First-principles data

Formula, System, Theory, Remark, Shortest bond length between an P atom of the adsorbate and an Ta atom of the surface [Å]
"PH3/c-TaN(100), clean surface, distorted", molecularly adsorbed at 0.65 per nm², rev-vdW-DF2, "the thin slab distorts; the surface is metastable, as it has a lower form", 2.58